Computed values

calcium zirconium vanadium oxide (CaZrV$_{2}$O$_{8}$) (I$\bar{4}$m2, no. 119) | GW (G₀W₀@HSE06) | theoretical band-gap energy: 4.6 eV
Ca2AlSi (Amm2), (010) surface, 19.9 Å film | HISS (remark: doubtful: it includes the strain energy of another functional's geometry) | surface energy σ: 0.9 J/m^2
AlNb$_{2}$C MAX phase, substitutional Pd impurity at the Nb site ($\mathrm{Pd_{Nb}}$), substitution level 1/16 | DFT-HSE06 | density of states within about 0.4 eV of the Fermi energy: 0.300 states/eV per atom
Sr2NiAuAl4 (Pm) | DFT-r2SCAN | atomic volume: 22 Å³/atom
TaW2Mo (Immm), neutral W-on-Ta antisite, 36-atom cell, from the pure elements | N12 (remark: doubtful: it includes the strain energy of another functional's geometry) | defect formation energy: 0.4 eV
LaBi2O4I (P4/mmm), Sn substituting for Bi, 1 in 8 | DFT-PBEsol (remark: doubtful) | theoretical width of the largest electronic gap close to E$_{F}$: 0.656 eV
ilmenite-type MgGeO3 (R-3), Mn substituting for Mg, 1 in 8 | DFT-PBEsol | net spin magnetization integrated over the cell: 5 μB | maximum local spin moment: 4.146 μB
CuAgAuY$_{3}$Mg$_{3}$ (P3, no. 143), neutral native Ag interstitial ($\mathrm{Ag_{i}}$), calculated in a cell of 27 atoms | BLYP | density of states within about 0.4 eV of the Fermi energy: 0.734 states/eV per atom
calcium tantalum nitride (CaTaN$_{2}$) (R$\bar{3}$m, no. 166), (10$\bar{1}$0) surface plane, 5.4 Å slab | DFT (LDA) | theoretical band-gap energy: 0.0 eV
InAgTeSe (I2$_{1}$2$_{1}$2$_{1}$, no. 24) | MN15 | atomic volume: 30 Å³/atom
Hf$_{2}$STe$_{3}$ (C2/m, no. 12) | r2SCAN+D3(BJ) | theoretical band-gap energy: 0.0 eV
calcium lanthanum copper silicide (Ca$_{2}$LaCu$_{4}$Si$_{4}$) (Immm, no. 71), neutral Cu on the Si site ($\mathrm{Cu_{Si}}$) (3-fold site), 33-site supercell, all Δμ = 0 relative to the elemental phases | SevenNet-l3i5 (machine-learned potential) | defect formation energy: 1.3 eV
GaCoB$_{2}$O$_{6}$ (R$\bar{3}$, no. 148), substitutional Sn impurity at the Ga site ($\mathrm{Sn_{Ga}}$), substitution level 1/4 | DFT-r2SCAN (remark: doubtful: the cells may be in different spin or electronic states, so their differences needn't come from the stated change) | net spin magnetization integrated over the cell: 15 μB | maximum local spin moment: 3.037 μB
magnesium titanium carbide (MgTi$_{3}$C) (Pm$\bar{3}$m, no. 221), neutral C vacancy ($\mathrm{V_{C}}$), calculated in a cell of 40 atoms | DFT-HSE06 | density of states within about 0.4 eV of the Fermi energy: 0.541 states/eV per atom
IrRhCoAl3 (P4mm) | DFT (LDA) | density of states within about 0.2 eV of the Fermi energy: 0.322 states/eV per atom | maximum local spin moment: 0.022 μB
bismuth oxysulfide (Pnnm, no. 58), (001) surface plane, 9.5 Å slab | DFT-r2SCAN | theoretical minimum direct band gap: 0.853 eV
hafnium nickel germanide (Hf$_{2}$NiGe$_{2}$) (C2/m, no. 12), (010) surface plane, 7.8 Å slab | DFT-r2SCAN | surface energy σ: 2.2 J/m^2
NiSbO2 (C2221), (110) surface, 8.8 Å film | DFT-PBEsol | surface energy σ: 0.3 J/m^2
indium gallium aluminum phosphide (InGa$_{3}$Al$_{2}$P$_{6}$) (C2, no. 5), (100) surface plane, 11.7 Å slab | PBEsol+D3(BJ) (remark: doubtful: it includes the strain energy of another functional's geometry) | surface energy σ: 1.2 J/m^2
PtAu3In2 (C2/m), neutral In vacancy (6-fold site), 36-atom cell | r2SCAN-L | density of states within about 0.4 eV of the Fermi energy: 0.343 states/eV per atom
scheelite-type sodium perrhenate, (101) surface plane, 9.8 Å slab | MACE-MPA-0 (machine-learned potential) | surface energy σ: 0.2 J/m^2
Cr-Pt compound CrPt$_{5}$ (Cmmm, no. 65) | DFT-PBEsol | theoretical band-gap energy: 0.0 eV
Pt-Cu-Al compound Pt$_{2}$Cu$_{2}$Al (R$\bar{3}$m, no. 166), substitutional Pd impurity at the Pt site ($\mathrm{Pd_{Pt}}$), substitution level 1/14 | DFT-r2SCAN | substitution energy E$_{sub}$: 0.0 eV
V-Cr compound V$_{13}$Cr$_{3}$ (Amm2, no. 38), neutral vanadium on the Cr site (next to 1 Cr and 7 V), calculated in a cell of 32 atoms | DFT (LDA) | density of states within about 0.4 eV of the Fermi energy: 1.416 states/eV per atom
iridium tin selenide (IrSnSe$_{4}$) (C2/m, no. 12), two-dimensional crystal, 4-layer-thick film | rVV10 | density of states within about 0.2 eV of the Fermi energy: 0.646 states/eV per atom
Ga$_{2}$BN$_{2}$P (Imm2, no. 44), (100) surface plane, 4.8 Å slab | DFT-r2SCAN | theoretical minimum direct band gap: 1.006 eV
Nb-V-Mo compound NbV$_{6}$Mo$_{2}$ (C2/m, no. 12) | DFT-PBEsol | K$_{0}$: 209 GPa
ZnHg$_2$CdS$_4$ (I$\bar{4}$2m, no. 121), B on the Zn site, 1 out of 4 | DFT (LDA) (remark: doubtful: it includes the strain energy of another functional's geometry) | substitution energy E$_{sub}$: 1.9 eV
dititanium carbide (Pnma, no. 62), (100) surface plane, 9.9 Å slab | BEEF-vdW (remark: doubtful: it includes the strain energy of another functional's geometry) | surface energy σ: 2.6 J/m^2
Bi$_{2}$Na$_{2}$K$_{3}$Rb (P3m1) | DFT (LDA) | theoretical energy separation between the highest filled and lowest empty states: 0.000 eV
sodium lithium beryllium phosphide (NaLiBe$_{2}$P$_{2}$) (P$\bar{3}$m1, no. 164), (11$\bar{2}$0) surface plane, 5.5 Å slab | DFT-PBEsol | EA: 3.4 eV
manganese zinc fluoride (MnZnF$_{4}$) (P2$_{1}$/c, no. 14) | LDA+U (remark: not the ground state) | maximum local spin moment: 4.678 μB